{"compound": "HgTl4S2", "space_group": "P-1", "system": "(100) surface, 11.6 Å film", "method": "r2SCAN meta-GGA", "electron affinity (EA) [eV]": 3.11}
{"compound": "Rb2LiCrI6", "space_group": "P-3m1", "system": "(10-10) surface, 6.8 Å film", "method": "DFT-LDA", "electron affinity (EA) [eV]": 4.11}
{"compound": "GaAl3AsSb3", "space_group": "#156", "system": "(11-20) surface plane, 6.4 Å film", "method": "DFT (PBEsol)", "electron affinity (EA) [eV]": 4.58}
{"compound": "GaS (gallium(II) sulfide)", "space_group": "#12", "system": "two-dimensional (2D) nanosheet, 1 layer", "method": "r2SCAN+D3(BJ)", "electron affinity (EA) [eV]": 3.33}
{"compound": "BaS2", "space_group": "C2/c", "system": "(010) surface, 9.4 Å film", "method": "SCAN", "electron affinity (EA) [eV]": 2.41}
{"compound": "Cs2CaClI3", "space_group": "#71", "system": "(010) surface plane, 9.1 Å film", "method": "SG4", "electron affinity (EA) [eV]": 1.62}
{"compound": "MgZn2O3 (magnesium zinc oxide)", "space_group": "#31", "system": "(010) surface plane, 9.6 Å film", "method": "r2SCAN meta-GGA", "electron affinity (EA) [eV]": 3.32}
{"compound": "SnI2 (tin diiodide)", "space_group": "#12", "system": "two-dimensional (2D) nanosheet, 2 layers", "method": "MGGAC", "electron affinity (EA) [eV]": 3.53}
{"compound": "In3Ga2P4Sb", "space_group": "#160", "system": "(11-20) surface plane, 6.2 Å film", "method": "PBEsol+D3", "electron affinity (EA) [eV]": 4.62}
{"compound": "Ca5As4P4", "space_group": "#12", "system": "(010) surface plane, 6.0 Å film", "method": "DFT-LDA", "electron affinity (EA) [eV]": 2.55}
{"compound": "NaLiZnO2", "space_group": "C2/m", "system": "(100) surface, 21.1 Å film", "method": "HSE06 hybrid DFT", "electron affinity (EA) [eV]": 1.62}
{"compound": "RbLiRuF6", "space_group": "P312", "system": "(11-20) surface, 5.3 Å film", "method": "r2SCAN meta-GGA", "remark": "doubtful: the run may have ended in a false, metastable or unconverged electronic or spin state", "electron affinity (EA) [eV]": 5.26}
{"compound": "HfS2", "system": "sheet", "method": "rev-vdW-DF2", "electron affinity (EA) [eV]": 5.43}
{"compound": "Li9BiSb2 (lithium bismuth antimonide)", "space_group": "#71", "system": "(001) surface plane, 13.9 Å film", "method": "HSE06 hybrid DFT", "electron affinity (EA) [eV]": 2.65}
{"compound": "CdHg4ZnS6 (cadmium mercury zinc sulfide)", "space_group": "#8", "system": "(010) surface plane, 12.2 Å film", "method": "DFT-LDA", "electron affinity (EA) [eV]": 5.13}
{"compound": "HfO2", "space_group": "Pmn21", "system": "(100) surface, 3.4 Å film", "method": "HSE12s", "electron affinity (EA) [eV]": 2.65, "lab value": "HfO2 (phase not stated): electron affinity 2.7 eV"}
{"compound": "ordered InP0.8Sb0.2", "system": "(010) surface slab, about 11 Å thick ({110} on the underlying cubic axes), with As for the outermost P", "method": "DFT-LDA", "electron affinity (EA) [eV]": 4.35}
{"compound": "Al3PAs2", "space_group": "#36", "system": "(010) surface plane, 10.3 Å film", "method": "HSE06 hybrid DFT", "electron affinity (EA) [eV]": 3.62}
{"compound": "VO2 (vanadium dioxide)", "space_group": "#2", "system": "(010) surface plane, 10.0 Å film", "method": "HSE06 hybrid DFT", "remark": "doubtful", "electron affinity (EA) [eV]": 4.63}
{"compound": "WSTe", "space_group": "#51", "system": "two-dimensional (2D) nanosheet, 2 layers", "method": "DFT-LDA", "electron affinity (EA) [eV]": 3.80}
{"compound": "Cd2OTe", "space_group": "I-42d", "system": "(110) surface, 8.2 Å film", "method": "DFT-LDA", "electron affinity (EA) [eV]": 4.91}
{"compound": "MgTeMoO6", "system": "tantalum substituting for molybdenum (TaMo) in a sheet, 1 in 4", "method": "r2SCAN meta-GGA", "electron affinity (EA) [eV]": 7.56}
{"compound": "BeZn2SeTe2", "space_group": "P3m1", "system": "(11-20) surface, 4.1 Å film", "method": "HISS", "electron affinity (EA) [eV]": 2.57}
{"compound": "Ba2PI", "space_group": "R-3m", "system": "(11-20) surface, 4.7 Å film", "method": "HSE06 hybrid DFT", "electron affinity (EA) [eV]": 1.47}